Q: What does ωB97M-V//r²SCAN+rVV10 give for the reaction O-H* + Ru(EtCp)2 → O-Ru(EtCp)* + EtCpH (Ru(EtCp)2 = bis(ethylcyclopentadienyl)ruthenium) at a full inhibitor layer of benzoic acid (bound by PhCOOH + OH* → C7H5O2* + H2O; 0.7 per nm²) on methylated amorphous SiO$_2$ with 2.8 Si-CH$_3$/nm² and 1.4 OH/nm² (model of SiOCH) (1.45 nm² surface unit cell) (remark: not checked against measurements; an unconfirmed saddle; one patch of a glass that a learned potential made; the slab may have a lower form)?
A: The E$_{TS}$ − E(separated reactants) is 1.92 eV, the activation energy from the adsorbed state is 2.83 eV and the inhibitor-induced shift in transition-state energy (inhibited minus uninhibited surface, each at its best site) is 0.48 eV.

Task: estimate the rev-vdW-DF2 result for solid Al(C7H13N2)(Me)2 (C7H13N2 has SMILES CN=C(C)C=C(C)[N-]C) (molecular crystal, space group Pmmn, 2 formula units per primitive cell) (remark: this method missed its lab check on differences between like compounds; this functional's sublimation energies depend on the pseudopotentials).
Answer: static-lattice sublimation energy 105.6 kJ/mol, enthalpy of sublimation at 298 K 100.5 kJ/mol, energy cost of breaking up the lattice into free molecules without geometry relaxation 107.1 kJ/mol and monomer relaxation energy E(optimized) − E(crystal geometry) -1.5 kJ/mol

Task: estimate the ωB97M-V//ωB97X-D3(BJ) result for dissociative electron attachment to gas-phase AsCl$_2$Br yielding Cl⁻ and AsClBr (remark: not checked against measurements).
Answer: minimum energy thermochemically required for the reaction at 0 K -0.47 eV

Q: What does r²SCAN + Boltzmann transport with a constant mean free path give for SnP [I4mm] (r2SCAN structure) (remark: this method missed its lab check; so anisotropic that a polycrystal's value can lie far from the mean)?
A: The single-band carrier concentration at 295 K from the absolute value of the mean R$_H$ is 2.14 ×10²² cm⁻³ and the Hall mobility at 295 K divided by the mean free path in nm is 2.31 cm2/V·s.

Task: estimate the r²SCAN+rVV10 result for a slab model of the orthorhombic Pca21 ZrO$_2$ (011) surface (free-standing, 6 cation layers) (P$_s$ along c, 1×2 surface mesh, O²⁻ added to and removed from the positive and negative faces respectively, 1 each per 76 Å² cell) (remark: not checked against measurements).
Answer: mean bond length in cation plane 1 from the P+ surface 2.087 angstrom, mean bond length in cation plane 2 from the P+ surface 2.161 angstrom, mean bond length in cation plane 3 from the P+ surface 2.154 angstrom, mean bond length in cation plane 4 from the P+ surface 2.132 angstrom, mean bond length in cation plane 5 from the P+ surface 2.139 angstrom and mean bond length in cation plane 6 from the P+ surface 2.075 angstrom

Task: estimate the transition-state theory on HSE06-D3(BJ)//r²SCAN+rVV10 result for the reaction Si-H* + Hf(MeCp)2Me2 → Si-Me* + HfH(MeCp)2Me (Hf(MeCp)2Me2 = dimethylbis(methylcyclopentadienyl)hafnium) on Si(100) (2×1) reconstructed surface with every dimer atom capped by one H (surface cell area 1.18 nm², p = 10 Pa) (remark: r2SCAN+rVV10 missed its lab check on sticking probabilities; crowded by its periodic images; with estimated vibrations).
Answer: lg(k/s⁻¹) for the reaction starting from the adsorbed state, 250 °C 0.8

Task: estimate the BEEF-vdW on rescaled rev-vdW-DF2 geometries result for a single Cl-for-Si substitution in the terminating Co/Si plane of CoSi(100) (relaxed Cl position: off-site) (remark: the same calculation in rev-vdW-DF2 missed its lab check on pure metals; the clean slab may be magnetic).
Answer: reaction energy for substituting Cl for Si, consuming HCl(g) and yielding ½ H$_2$(g) and Si(s) 0.51 eV

Q: What does ωB97M-V//ωB97X-D3(BJ) give for the OH⁻ + BH$_2$ fragmentation channel in DEA to gaseous BH$_2$(OH) (remark: not checked against measurements)?
A: The minimum energy thermochemically required for the reaction at 0 K is 4.82 eV.

Task: estimate the PBE0-D3(BJ)//ωB97X-D3(BJ) result for the gas-phase dissociative electron attachment e⁻ + InEt(hmds) → InEt⁻ + hmds (hmds: bis(trimethylsilyl)amido) (remark: not checked against measurements).
Answer: minimum energy thermochemically required for the reaction at 0 K 1.79 eV

Task: estimate the r²SCAN on r²SCAN+rVV10 geometries result for one NO molecule in H-free amorphous silicon oxycarbide with 9 at.% C (Si$_{42}$C$_{10}$O$_{64}$ model) (one supercell's bottleneck, ring window of 7 Si + 7 O atoms, centered 2.29 Å from the nearest atom of the guest-free host, minimum contact distance d(O–O) = 2.50 Å) (remark: not checked against measurements; the glass is a bond-switching model; the search can miss sites where the gas takes an electron or reacts; the barrier is only a lower bound for its path).
Answer: gas permeation barrier, taken as the maximum insertion energy along the easiest path through the glass with respect to the free gas 0.69 eV and overall diffusion barrier along the optimal minimum-energy path (MEP) through the glass, referenced to the lowest-energy site 0.87 eV

Q: What does r²SCAN-D4//ωB97X-D3(BJ) give for the gas-phase ion-pair formation e⁻ + Zr(OH)4 → Zr(OH)3⁺ + OH⁻ + e⁻ (remark: not checked against measurements)?
A: The minimum energy thermochemically required for the reaction at 0 K is 9.96 eV.

Q: What does HSE06+rVV10 on r²SCAN+rVV10 geometries give for an isolated Sb adatom on free-standing graphene containing a Stone-Wales defect (remark: not checked against measurements)?
A: The activation energy for penetration of the sheet from the site where it lands is 6.73 eV.

Q: What does dielectric-dependent range-separated hybrid r²SCAN give for free-standing single layer of 1T-SnS$_2$ with one adsorbed carbon atom (remark: the same atoms are lower as another defect; such values missed their lab check)?
A: The acceptor level (0/1−) above E$_v$ is 3.15 eV, the acceptor level (0/1−) below E$_c$ is 0.44 eV and the (0/-1) charge transition level relative to the vacuum level is -4.88 eV.

Task: estimate the HSE06+rVV10 on r²SCAN+rVV10 geometries result for one Pt atom on a free-standing trigonal-prismatic (1H) MoS$_2$ monolayer missing one S atom from its upper face (at its adsorption site for approach from above, sheet supercell of 80 atoms).
Answer: absolute HOMO level on the vacuum scale, atom side -6.31 eV and E$_{LUMO}$ − E$_{vac}$ (atom side) -4.29 eV

Task: estimate the r²SCAN+rVV10 result for the tetragonal P42/nmc phase of HfO$_2$ with Gd (12.5% of cation sites) and Si (6.25% of cation sites), charge-balanced by vacancies on 3.12% of the O sublattice (zero pressure, one Hf$_{26}$Gd$_4$Si$_2$O$_{62}$ SQS) (remark: the tetragonal cell is distorted, and is tetragonal only on average).
Answer: V/N$_{cation}$ 33.57 Å^3

Q: What does r²SCAN with semicore states give for an O atom (bonded to 2 Ga and 1 Zn at 1.87 to 2.20 Å) in amorphous InGaZnO_x (In/Ga/Zn molar ratio 1/3/2) (undefected host, quenched structure no. 1) (remark: such values missed their lab check; a learned potential made the glass)?
A: The ¹⁷O C_Q is 5.69 MHz.